Simulation summary

We ran HSE06 on r2SCAN+rVV10 geometries on a substrate-free ZrO2 film 6 cation layers thick, cut parallel to the (100) plane of the non-polar Pbcn crystal (indexed with a = 5.0 Å, b = 5.6 Å, c = 5.2 Å, slab cell relaxed in plane, per-area values normalized to the as-cut area, no adsorbates) (remark: not checked against measurements; the Pbcn crystal isn't quite a minimum; the film left that phase as it relaxed, and what it became depends on the search; the k-mesh can miss a band edge) and found that its surface ionization potential on the side where the vacuum level lies higher is 8.30 eV, its E_vac − E_VBM at the surface with the lower E_vac is 8.05 eV, its electron affinity Eea of the termination with the higher vacuum energy is 3.41 eV, its EA (lower-vacuum-level face) is 3.16 eV and its theoretical electronic band gap (counting any surface states) is 4.88 eV.
We ran r2SCAN+rVV10 on a polar o-phase (Pca21) HfO2 (001) film with 6 layers of metal ions and vacuum on both sides (polar axis ∥ c, H2O coverage of 1 per 26 Å² cell on each face, face signs from as-cut P) (remark: not checked against measurements; the film left that phase as it relaxed, and what it became depends on the search; sensitive to the arrangement of H; the k-mesh can miss a band edge) and found that its ionization energy (IE) of the surface toward which the polarization points is 6.83 eV, its ionization potential of the negatively polarized surface is 6.83 eV, its P+ surface electron affinity is 2.23 eV, its EA of the negatively polarized surface is 2.22 eV and its theoretical electronic band gap (counting any surface states) is 4.60 eV.